Computed values

We ran HISS on rhombohedral In2Al2BAs5 (R3m, rhombohedral) and found that its theoretical smallest valence-to-conduction band gap at the same k-point is 0.235 eV.
We ran HSE06 on a two-dimensional structure of trigonal CoCl3 (P-31m, trigonal) (1-layer-thick film) and found that its theoretical smallest valence-to-conduction band gap at the same k-point is 3.571 eV.
When the (11-20) face of hexagonal Y2PtAs2 (P63mc, hexagonal) (8.5-Å-thick slab) is calculated with HSE06, the theoretical smallest valence-to-conduction band gap at the same k-point is 0.405 eV.
When the (010) face of orthorhombic BaBi2O6 (Fddd, orthorhombic) (4.0-Å-thick slab) is calculated with r2SCAN, the theoretical smallest valence-to-conduction band gap at the same k-point is 1.887 eV. When bulk BaBi2O6 (P-31m) is measured, the optical gap is 2.6 eV (diffuse reflectance).
When the (010) face of monoclinic SrAuSbSe3 (P21/m, monoclinic) (4.0-Å-thick slab) is calculated with HISS (remark: doubtful), the theoretical smallest valence-to-conduction band gap at the same k-point is 0.203 eV.
When the (010) face of monoclinic InAl3As3Sb (Cm, monoclinic) (10.4-Å-thick slab) is calculated with HSE06, the theoretical smallest valence-to-conduction band gap at the same k-point is 1.688 eV.
When the (110) face of monoclinic Pb3Sn3SeTe5 (P2/m, monoclinic) (7.7-Å-thick slab) is calculated with MS2, the theoretical smallest valence-to-conduction band gap at the same k-point is 0.795 eV.
When BaPdO3 (C2/m) is calculated with HISS+SOC, the theoretical smallest valence-to-conduction band gap at the same k-point is 4.300 eV.